1. ZrW₂O₈ (zirconium tungstate) (P3̄m1): PET-OMat-S+D3(BJ) (machine-learned potential) (remark: doubtful: the cell is unstable against strain in DFT) Voigt–Reuss–Hill shear modulus 7.47 GPa, modulus of elasticity (Hill average) 21.03 GPa, C11 96.44 GPa, C12 64.92 GPa, C13 25.27 GPa, C33 25.61 GPa
2. Pt₄As₇N (R3): PET-OMAD-S (machine-learned potential) Voigt–Reuss–Hill shear modulus 70.45 GPa, modulus of elasticity (Hill average) 181.5 GPa, highest Γ-point phonon frequency of the simulation cell 495.4 cm⁻¹, mixing energy relative to PtN₂ and PtAs₂ in the Pa3̄ structure 152.2 meV per atom, Voigt-Reuss-Hill Poisson ratio ν_VRH 0.288, longitudinal wave speed cL in a polycrystal 4.685 km/s
3. ordered Sn₀.₅Ge₀.₅Se₂ (C2/c): rVV10 (remark: doubtful: it relaxed to a cell whose proportions differ from the given one's by over 8%) Voigt–Reuss–Hill shear modulus 15.16 GPa, modulus of elasticity (Hill average) 39.61 GPa, Voigt-Reuss-Hill Poisson ratio ν_VRH 0.306
4. BaSr2Cu (R-3m): SevenNet-l3i5 (machine-learned potential) Voigt–Reuss–Hill shear modulus 7.41 GPa, modulus of elasticity (Hill average) 19.70 GPa, C11 29.48 GPa, C12 11.78 GPa, C13 15.40 GPa, C33 29.67 GPa
5. Ga4B2P4SbAs (C222): MACE-MPA-0 (machine-learned potential) Voigt–Reuss–Hill shear modulus 30.29 GPa, modulus of elasticity (Hill average) 79.51 GPa, highest Γ-point phonon frequency of the simulation cell 481.0 cm⁻¹, mixing energy relative to Ga₂BP₂As and Ga₂BP₂Sb in the I4̄m2 structure 16.10 meV per atom, Voigt-Reuss-Hill Poisson ratio ν_VRH 0.313, Vickers hardness HV from an empirical formula 4.573 GPa
6. ordered Cd₀.₇₅Zn₀.₂₅S₀.₂₅Te₀.₅Se₀.₂₅ (Pm): Stillinger-Weber (force field) Voigt–Reuss–Hill shear modulus 24.33 GPa, modulus of elasticity (Hill average) 63.12 GPa, highest Γ-point phonon frequency of the simulation cell 383.1 cm⁻¹, mixing energy relative to Cd₃ZnSTe₃ and Cd₃ZnSSe₃ in the Amm2 structure 23.11 meV per atom, Voigt-Reuss-Hill Poisson ratio ν_VRH 0.297, longitudinal wave speed cL in a polycrystal 3.870 km/s
7. InSbSnS (R3m): PBEsol Voigt–Reuss–Hill shear modulus 15.08 GPa, modulus of elasticity (Hill average) 39.59 GPa, C11 76.11 GPa, C12 48.70 GPa, C13 13.73 GPa, C33 42.57 GPa
8. Fe₅Sb₂As₂ (Imm2): PET-OMat-S (machine-learned potential) Voigt–Reuss–Hill shear modulus 49.94 GPa, modulus of elasticity (Hill average) 126.1 GPa, highest Γ-point phonon frequency of the simulation cell 283.3 cm⁻¹, mixing energy relative to Fe₅Sb₄ and Fe₅As₄ in the Imm2 structure 72.45 meV per atom, Voigt-Reuss-Hill Poisson ratio ν_VRH 0.262, longitudinal wave speed cL in a polycrystal 4.395 km/s
9. AlCoIrMn (F4̄3m): SevenNet-0 (machine-learned potential) Voigt–Reuss–Hill shear modulus 37.32 GPa, modulus of elasticity (Hill average) 105.6 GPa, C11 226.9 GPa, C12 194.5 GPa, C44 64.56 GPa, Voigt-Reuss-Hill Poisson ratio ν_VRH 0.414
10. RuNbN (P4/nmm): PET-OMat-S (machine-learned potential) Voigt–Reuss–Hill shear modulus 149.1 GPa, modulus of elasticity (Hill average) 378.5 GPa, C11 458.0 GPa, C12 264.5 GPa, C13 150.5 GPa, C33 434.2 GPa
11. Pb₅CdS₆ (C2/m): PBEsol Voigt–Reuss–Hill shear modulus 28.23 GPa, modulus of elasticity (Hill average) 73.32 GPa, highest Γ-point phonon frequency of the simulation cell 243.3 cm⁻¹, mixing energy relative to PbS and CdS in the Fm3̄m structure 12.52 meV per atom, Voigt-Reuss-Hill Poisson ratio ν_VRH 0.298, longitudinal wave speed cL in a polycrystal 3.617 km/s
12. Sc₂Te₃ (scandium sesquitelluride) (P2₁/m): PBEsol Voigt–Reuss–Hill shear modulus 21.09 GPa, modulus of elasticity (Hill average) 52.64 GPa, Voigt-Reuss-Hill Poisson ratio ν_VRH 0.248, longitudinal wave speed cL in a polycrystal 3.396 km/s, transverse elastic wave velocity in the polycrystal 1.965 km/s, elastic-constant Debye temperature TD 212.0 K
13. In₄PtMg (I4/mcm): MACE-MPA-0 (machine-learned potential) Voigt–Reuss–Hill shear modulus 24.48 GPa, modulus of elasticity (Hill average) 64.58 GPa, C11 88.45 GPa, C12 42.01 GPa, C13 42.20 GPa, C33 106.5 GPa
14. Ag2In2Sn (P4/mbm): MACE-MPA-0 (machine-learned potential) Voigt–Reuss–Hill shear modulus 7.78 GPa, modulus of elasticity (Hill average) 22.15 GPa, C11 60.59 GPa, C12 51.71 GPa, C13 42.66 GPa, C33 48.61 GPa
15. Al₂GaMg₂ (P2/m): PET-MAD-S 1.6 (machine-learned potential) (remark: doubtful) Voigt–Reuss–Hill shear modulus 14.71 GPa, modulus of elasticity (Hill average) 40.45 GPa, Voigt-Reuss-Hill Poisson ratio ν_VRH 0.375, longitudinal wave speed cL in a polycrystal 4.872 km/s, transverse elastic wave velocity in the polycrystal 2.180 km/s, elastic-constant Debye temperature TD 276.9 K
16. AlIrLa (Pnma): PET-OMAD-S (machine-learned potential) Voigt–Reuss–Hill shear modulus 20.19 GPa, modulus of elasticity (Hill average) 56.78 GPa, Voigt-Reuss-Hill Poisson ratio ν_VRH 0.406, longitudinal wave speed cL in a polycrystal 3.633 km/s, transverse elastic wave velocity in the polycrystal 1.445 km/s, elastic-constant Debye temperature TD 178.1 K
17. Y₃Si₄ (Cmcm): PET-MAD-S 1.6 (machine-learned potential) Voigt–Reuss–Hill shear modulus 51.37 GPa, modulus of elasticity (Hill average) 123.9 GPa, Voigt-Reuss-Hill Poisson ratio ν_VRH 0.206
18. Cu₇Ag (I4/mmm): EAM (force field) Voigt–Reuss–Hill shear modulus 46.41 GPa, modulus of elasticity (Hill average) 125.6 GPa, C11 176.5 GPa, C12 130.0 GPa, C13 125.6 GPa, C33 167.8 GPa
19. Ce₄TeSe₃F₄ (I4mm): SevenNet-0 (machine-learned potential) Voigt–Reuss–Hill shear modulus 27.15 GPa, modulus of elasticity (Hill average) 70.48 GPa, highest Γ-point phonon frequency of the simulation cell 246.6 cm⁻¹, mixing energy relative to CeTeF and CeSeF in the P4/nmm structure 23.61 meV per atom, Voigt-Reuss-Hill Poisson ratio ν_VRH 0.298, longitudinal wave speed cL in a polycrystal 3.774 km/s
20. BiSn₈Ba₃ (P3m1): MACE-MPA-0 (machine-learned potential) Voigt–Reuss–Hill shear modulus 9.12 GPa, modulus of elasticity (Hill average) 25.17 GPa, C11 49.33 GPa, C12 33.28 GPa, C13 27.87 GPa, C33 41.09 GPa
21. RhKS₂ (C2/m): PET-OMat-S (machine-learned potential) Voigt–Reuss–Hill shear modulus 36.11 GPa, modulus of elasticity (Hill average) 91.53 GPa, Voigt-Reuss-Hill Poisson ratio ν_VRH 0.268, longitudinal wave speed cL in a polycrystal 5.236 km/s, transverse elastic wave velocity in the polycrystal 2.950 km/s, elastic-constant Debye temperature TD 356.3 K
22. ordered Zn₀.₅Hg₀.₅Se (Cm): SevenNet-0+D3(BJ) (machine-learned potential) Voigt–Reuss–Hill shear modulus 12.92 GPa, modulus of elasticity (Hill average) 35.86 GPa, highest Γ-point phonon frequency of the simulation cell 201.3 cm⁻¹, Voigt-Reuss-Hill Poisson ratio ν_VRH 0.388, longitudinal wave speed cL in a polycrystal 3.229 km/s, transverse elastic wave velocity in the polycrystal 1.381 km/s
23. ordered BaSe₀.₇₅Te₀.₂₅ (I4/mmm): vdW-DF-C09 Voigt–Reuss–Hill shear modulus 22.13 GPa, modulus of elasticity (Hill average) 55.99 GPa, C11 97.82 GPa, C12 10.65 GPa, C13 10.67 GPa, C33 97.36 GPa
24. Zr₂N₂AtI (C2/c): PET-MAD-S 1.6+D3(BJ) (machine-learned potential) Voigt–Reuss–Hill shear modulus 25.38 GPa, modulus of elasticity (Hill average) 62.23 GPa, highest Γ-point phonon frequency of the simulation cell 717.6 cm⁻¹, mixing energy relative to ZrNAt and ZrNI in the Pmmn structure 8.220 meV per atom, Voigt-Reuss-Hill Poisson ratio ν_VRH 0.226
25. Ga₂Te₃Se₂ (C2/m): rVV10 Voigt–Reuss–Hill shear modulus 13.63 GPa, modulus of elasticity (Hill average) 33.84 GPa, highest Γ-point phonon frequency of the simulation cell 255.5 cm⁻¹, Voigt-Reuss-Hill Poisson ratio ν_VRH 0.241
26. PtV₈ (I4/mmm): PET-OMat-S (machine-learned potential) Voigt–Reuss–Hill shear modulus 56.18 GPa, modulus of elasticity (Hill average) 153.4 GPa, C11 291.3 GPa, C12 133.1 GPa, C13 151.2 GPa, C33 260.4 GPa
27. Mn₄Cr₃ (I4/mmm): MEAM (force field) Voigt–Reuss–Hill shear modulus 64.96 GPa, modulus of elasticity (Hill average) 170.6 GPa, C11 233.0 GPa, C12 95.58 GPa, C13 129.4 GPa, C33 195.3 GPa
28. ordered Cd₀.₆Hg₀.₄S (Imm2): PET-OMat-S (machine-learned potential) Voigt–Reuss–Hill shear modulus 17.56 GPa, modulus of elasticity (Hill average) 47.30 GPa, Voigt-Reuss-Hill Poisson ratio ν_VRH 0.347, longitudinal wave speed cL in a polycrystal 3.647 km/s, transverse elastic wave velocity in the polycrystal 1.765 km/s, elastic-constant Debye temperature TD 198.1 K
29. Al₆Ag₅ (C2/m): PET-OMat-S (machine-learned potential) Voigt–Reuss–Hill shear modulus 22.88 GPa, modulus of elasticity (Hill average) 62.98 GPa, Voigt-Reuss-Hill Poisson ratio ν_VRH 0.376, longitudinal wave speed cL in a polycrystal 4.288 km/s, transverse elastic wave velocity in the polycrystal 1.911 km/s, elastic-constant Debye temperature TD 250.2 K
30. GaIrSrO₆ (P312): SevenNet-0 (machine-learned potential) Voigt–Reuss–Hill shear modulus 27.04 GPa, modulus of elasticity (Hill average) 73.30 GPa, C11 149.8 GPa, C12 92.84 GPa, C13 62.28 GPa, C33 83.83 GPa
31. GaAl₄InTe₃Se₃ (Cm): PET-OMAD-S+D3(BJ) (machine-learned potential) Voigt–Reuss–Hill shear modulus 17.05 GPa, modulus of elasticity (Hill average) 42.80 GPa, highest Γ-point phonon frequency of the simulation cell 428.0 cm⁻¹, mixing energy relative to InGa₅Te₃Se₃ and InAl₅Te₃Se₃ in the Cm structure -0.104 meV per atom, Voigt-Reuss-Hill Poisson ratio ν_VRH 0.255
32. ZrTi2Fe2Cu (I4mm): EAM (force field) Voigt–Reuss–Hill shear modulus 50.14 GPa, modulus of elasticity (Hill average) 134.2 GPa, highest Γ-point phonon frequency of the simulation cell 293.4 cm⁻¹, mixing energy relative to Zr₃Fe₂Cu and Ti₃Fe₂Cu in the P4/mmm structure -39.13 meV per atom, Voigt-Reuss-Hill Poisson ratio ν_VRH 0.339, longitudinal wave speed cL in a polycrystal 5.482 km/s